DFT results

PBEsol predicts that the (100) surface plane of strontium zinc antimonide Sr2ZnSb2 (space group #36) (4.6 Å thick layer) has an EA of 1.74 eV.